Simulation summary

| Compound | Symmetry | Method | Mean bond length at the Hf site for 14-fold coordination [Å] |
|---|---|---|---|
| Hf3TiIr4 | Imm2 | r2SCAN | 2.994 |